Simulation summary

crystal; method; remark; migration barrier of the Mn_Cu–V_Cu complex in the [001] direction [eV]; migration barrier of the Mn_Cu–V_Cu complex in the [1-30] direction [eV]; migration energy of the Mn interstitial or interstitialcy along [001] [eV]; migration energy of the Mn interstitial or interstitialcy along [1-30] [eV]
grain boundary diffusion of Mn along the Σ5 (310)[001] symmetric tilt grain boundary in fcc Cu; DFT (r2SCAN); this method missed its lab check; 1.06; 1.11; 1.14; 1.31